Simulation summary

Q: What does DFT-HSE06 give for Ge5SeS5 (space group P1) (remark: doubtful: it includes the strain energy of another functional's geometry)?
A: The mixing energy relative to Ge5Se6 and Ge5S6 in the C2/m structure is 2.221 meV/atom.